LAK on r2SCAN geometries predicts that a metal with a share of the trapped electrons at an O vacancy (charge 0) in low-density a-InGaZnO4 (ρ = 4.75 g/cm³) (remark: such values missed their lab check; a learned potential made the glass; most sites include a lasting rearrangement of the glass) has a mean absolute ⁶⁷Zn quadrupolar coupling constant C_Q over 7 sites where that atom is Zn of 33.0 MHz, a 7-site minimum of the magnitude of C_Q = eQV_zz/h for Zn-67 where the atom in question is Zn of 13.1 MHz, a greatest magnitude of C_Q = e²qQ/h for ⁶⁷Zn among 7 sites where the species is Zn of 47.3 MHz, a SD (1σ) of abs(C_Q) for ⁶⁷Zn over 7 Zn sites of 15.8 MHz, a size of the quadrupole coupling C_Q of ⁶⁷Zn (mean over the 4 sites where it's bonded to 2 O) of 45.5 MHz and a size of the quadrupole coupling C_Q of ⁶⁷Zn (mean over the 3 sites where it's bonded to 3 O) of 16.3 MHz.